beta-diniobium nitride by MACE-MPA-0 (machine-learned potential) → average volume per atom 13.8 Å^3/atom
TaNiSi (space group No. 216), -2% biaxial strain parallel to (001) by DFT (PBEsol) → average volume per atom 14.4 Å^3/atom
Pb2ZnSnSe4 (space group No. 10) by r2SCAN meta-GGA → average volume per atom 26.1 Å^3/atom
CuAu-I Ga0.5Al0.5As, -0.75% biaxial strain parallel to (100) by PET-OMat-S (machine-learned potential) → average volume per atom 23.4 Å^3/atom